First-principles data

tetragonal Ba$_{2}$NiP$_{2}$ [I4/mmm, no. 139] by r2SCAN → lattice constant a 4.634 Å, lattice constant c 14.88 Å, density 4.109 g/cm³, mean distance to the nearest neighbour 2.560 Å, shortest distance from P to its first shell of neighbours 2.108 Å, longest distance from P to its first shell of neighbours 2.108 Å